reaction Rh(EtCp)* → Rh(cyclo[C(CHCH3)CHCHCHCH])* + H* on Rh(100) | optB88-vdW//rev-vdW-DF2 (remark: this method puts whole depositions too far uphill; an adsorbate's ring lies on the surface, and has nearly left its metal) | energy change of the surface reaction, each species adsorbed on its own -0.47 eV
Al(C2H5)3 adsorbed on an aluminum-terminated RuAl(100) slab precovered with 11.2 fluorine atoms per nm², supercell area of 1.07 nm² | r2SCAN+rVV10//rev-vdW-DF2 (remark: the same calculation in rev-vdW-DF2 missed its lab check on clean surfaces; the layer rearranges into a higher form than its reference, and a lower one may exist; it may split as it lands) | E_ads (negative if bound) -1.58 eV
a-In–Ga–Zn–O with cation ratio In:Ga:Zn = 3:2:1, O atom (bonded to 3 In and 1 Ga; 2.77 Å from the defect) at an O vacancy holding two H (charge 0; as two H on metals; the missing O was bonded to 3 In and 1 Ga; nearest metals In at 2.1 Å, Ga at 2.2 Å, In at 2.4 Å, In at 2.4 Å and Ga at 3.7 Å) | DFT (r2SCAN) (remark: such values missed their lab check; a learned potential made the glass) | ¹⁷O quadrupole coupling constant (C_Q) -2.02 MHz | EFG asymmetry parameter η 0.47
bare NiAl(110), C atom (bonded to 3 H and C; 3.7 Å above the adsorbate-free surface's top heavy atom) of intact adsorbed iPrOH, coverage 1.08 per nm² | PBEsol ΔSCF on r2SCAN+rVV10 geometries (remark: not checked against measurements; the hole is probably overscreened in this small cell) | core-level C 1s binding-energy shift (relative to C bonded to 3 H and C in gaseous iPrOH, a mean over 2 such atoms, after adding the adsorbate-free surface's work function) -0.42 eV
NbN [Fm-3m], in biaxial tension in (110), equal strains in the plane, free along its normal | DFT (r2SCAN) (remark: in r2SCAN the structure is unstable, or nearly so, even before it's strained) | change in volume when biaxially strained by 8% 8.1 % | change in volume when biaxially strained by 10% 10.0 % | change in volume when biaxially strained by 12% 12.6 % | change in volume when biaxially strained by 14% 15.6 % | change in volume when biaxially strained by 16% 18.8 % | change in volume when biaxially strained by 18% 22.3 %
a-In–Ga–Zn–O with cation ratio In:Ga:Zn = 1:1:2, O atom (bonded to 1 Ga and 2 Zn; 3.52 Å from the defect) at an O vacancy (charge 0; the missing O was bonded to 1 In, 1 Ga and 2 Zn; nearest metals Ga at 1.6 Å, In at 1.6 Å, Zn at 2.7 Å, Zn at 2.9 Å and Ga at 3.1 Å) | LAK on r2SCAN geometries (remark: such values missed their lab check; a learned potential made the glass) | ¹⁷O quadrupole coupling constant (C_Q) 3.87 MHz
SnF4(001), reaction Sn(OCH3)2* + 2 F* → Sn vacancy + SnF2(OCH3)2(g) at a top Sn atom (originally bonded to 6 F), 1.65 nm² cell | ωB97M-V//r2SCAN+rVV10 (remark: not checked against measurements) | ΔE_des of the etch product 4.60 eV
the gas-phase ion-pair formation e⁻ + ZnCl2(OMe2) → ZnCl2⁻ + Me2O⁺ + e⁻ | CCSD(T)//ωB97X-D3(BJ) (remark: not checked against measurements) | thermodynamic threshold energy at 0 K 9.72 eV
Zn(C2H5)2* → Zn(C2H5)* + C2H5* elementary step on iridium (111) with 3.1 acac ligands per square nanometre, 1.61 nm² cell, acac: acetylacetonate | harmonic transition-state theory on rev-vdW-DF2 (remark: this method missed its lab check on clean surfaces' barriers; the layer has a lower arrangement that the search missed; the layer rearranges into a higher form than its reference, and a lower one may exist; the search may have missed a lower arrangement of the layer; getting through the layer probably has a higher barrier; may be too fast, as any rise to the separated fragments isn't counted) | decadic logarithm of the reactive sticking coefficient at 300 °C in the absence of blocking by the layer -7.3
cubic Y2O3, Si_Y, charge 0, spin 1/2, on the Y site with 6 O at a mean 2.28 Å, about C1 symmetry, nucleus: O with 1 Si at 1.66 Å and 3 Y at 2.52 to 2.75 Å, 2.65 Å from the atom with the most spin | hybrid DFT (HSE06) (remark: this charge is never the stable one) | isotropic part of the ¹⁷O hyperfine tensor -36.5 MHz | uniaxial hyperfine constant b of the oxygen-17 nucleus (A∥ = a + 2b) -1.81 MHz | ¹⁷O NQCC -4.13 MHz | EFG asymmetry parameter η 0.32 | site spin magnetisation (Voronoi-cell integration) 0.052 electrons | l = 0 projected spin population in the atom's PAW sphere 0.004 electrons
amorphous In-Zn oxide (In:Zn = 1:2), O atom (bonded to 1 In and 3 Zn; 3.04 Å from the defect) at interstitial H (charge +1; as a hydroxyl; nearest metals Zn at 2.3 Å, Zn at 2.5 Å, Zn at 2.5 Å, In at 2.6 Å and Zn at 2.7 Å) | LAK on r2SCAN geometries (remark: such values missed their lab check; a learned potential made the glass) | ¹⁷O quadrupole coupling constant (C_Q) -2.48 MHz
cleavage of the Si–O bond in the Ti silicate model cluster SiF3-OTi(OH)3 by aqueous HF2⁻, microsolvated by 3 extra waters, 1 mol/L etchant, associative route | r2SCAN-D4/SMD//B3LYP-D4 (remark: this method missed its lab check; the change with temperature is unreliable; the metal has fewer neighbors than in many solids, so may react far more easily than its film; the metal may hold too few waters; forms with a further bridge, which can be much lower, were left out) | log10 of the per-bond transition state theory rate in s⁻¹ at 80 °C in 1 M etchant 5.4
rutile TiO2 [P42/mnm, no. 136], Os_Ti, charge +1, spin 3/2, about D2h symmetry, nucleus: O with 1 Os at 1.96 Å and 2 Ti at 1.99 to 2.00 Å, 1.96 Å from the atom with the most spin, mean of 2 alike | hybrid DFT (HSE06) | isotropic part of the ¹⁷O hyperfine tensor -0.10 MHz | uniaxial hyperfine constant b of the oxygen-17 nucleus (A∥ = a + 2b) 2.68 MHz | ¹⁷O NQCC -4.14 MHz | EFG asymmetry parameter η 0.52 | site spin magnetisation (Voronoi-cell integration) 0.100 electrons | p-orbital spin population in the atom's PAW sphere 0.056 electrons
h-BN [P63/mmc, no. 194], V_N–C_N pair, at the measured lattice, charge +1, spin 1/2, about Cs symmetry, nucleus: B with 1 N at 1.41 Å and 1 C at 1.51 Å, 1.51 Å from the atom with the most spin | hybrid DFT (HSE06) | nuclear quadrupole coupling constant of ¹¹B -4.01 MHz | EFG asymmetry parameter η 0.70 | site spin magnetisation (Voronoi-cell integration) 0.062 electrons | l = 0 projected spin population in the atom's PAW sphere -0.003 electrons | p-orbital spin population in the atom's PAW sphere 0.019 electrons
5-layer stack of H-MoTe2 in AbA CaC AbA BcB CaC stacking, stacking sequence read from the bottom up, capital letters denote anions | optB86b-vdW (remark: not checked against measurements) | mean on-site electrostatic potential of layer 2 with respect to that of layer 1 (layers labeled from the bottom) 60.7 mV | mean on-site electrostatic potential of layer 3 with respect to that of layer 2 (layers labeled from the bottom) -54.2 mV | mean on-site electrostatic potential of layer 4 with respect to that of layer 3 (layers labeled from the bottom) -57.2 mV | mean on-site electrostatic potential of layer 5 with respect to that of layer 4 (layers labeled from the bottom) -63.8 mV
the gas-phase reaction MoH2Cp2 + Si(OCH3)(OSiH3)3 → MoH(OSi(OSiH3)3)Cp2 + CH4, second reactant: a molecular model of a methoxy group; surface modeled: silica | r2SCAN-D4//ωB97X-D3(BJ) (remark: not checked against measurements) | TS enthalpy at 298 K relative to separated reactants (singlet pathway, step 2 of 2) 69.5 kJ/mol